Simulation summary

palladium tin selenide (PdSnSe₃) (P2₁/m), two-dimensional (2D) nanosheet, 1-layer slab; rVV10; cleavage energy Ecl: 0.45 J/m2
strontium copper arsenide (Sr₂Cu₆As₅) (I4/mmm), (101) surface, 8.2 Å thick film; TASK (remark: doubtful: the cells may differ in a second way, such as a distortion that only some of them made, so their differences needn't come from the stated change); density of states within about 0.2 eV of the Fermi energy: 0.363 states/eV per atom
V₁₅Ru intermetallic (Pm3̄m); HSEsol; density of states within about 0.4 eV of the Fermi energy: 1.164 states/eV per atom
MnCo (Pmma); r²SCAN; density of states within about 0.4 eV of the Fermi energy: 1.004 states/eV per atom
V₅RuFe₄ intermetallic (P4/mmm); MACE-MPA-0 (machine-learned potential); bulk elastic modulus: 180 GPa
ilmenite-type ZnGeO₃ (R3̄); SevenNet-0 (machine-learned potential); bulk elastic modulus: 163 GPa
sodium lutetium selenide (NaLuSe₂) (R3̄m); LDA (remark: doubtful: it includes the strain energy of another functional's geometry); ΔEf: -1.65 eV atom⁻¹
Ge2 P2 Sr1 (R3̄m), two-dimensional (2D) nanosheet, 2-layer stack; rVV10; ionization energy: 4.24 eV
ordered Ga₀.₈Al₀.₂Sb (I4̄), neutral Al antisite on the Sb site (next to 4 Ga), supercell size: 30 atoms, reference: pure elements; SCAN (remark: doubtful: it includes the strain energy of another functional's geometry); E_f: 1.54 eV
V₄W intermetallic (R3̄m); PET-OMat-S (machine-learned potential); lowest optical phonon frequency at Γ (imaginary shown as negative): 164.5 cm⁻¹
zirconium rhodium antimonide (ZrRh₈Sb₂) (Immm), (001) surface, 12.1 Å thick film; GGA-PBEsol; electron work function: 4.87 eV
Ta₃Mo₂Rh intermetallic (P4/mmm); GGA-PBEsol; C33: 406.9 GPa; C44: 60.71 GPa; VRH Poisson's ratio: 0.354; speed of sound (longitudinal, polycrystalline): 4.964 km/s; polycrystalline transverse sound velocity: 2.358 km/s; Debye temperature from elastic wave velocities: 312.4 K
BaLa2Pt (R-3m), (11-20) surface, 8.4 Å film; optB88-vdW (remark: doubtful: it includes the strain energy of another functional's geometry); E_surf: 0.96 J/m2
Ta4V4GaGe3 (P2/m); r²SCAN; volume per atom: 15.0 Å³/atom
Ta₃Mo₅ intermetallic (P4/mmm); HSE12; density of states within about 0.4 eV of the Fermi energy: 0.431 states/eV per atom
barium iridium germanide (BaIrGe₃) (I4mm), Si incorporated on the Ge sublattice (4-fold site), 1 out of 15; HSE; density of states within about 0.4 eV of the Fermi energy: 0.318 states/eV per atom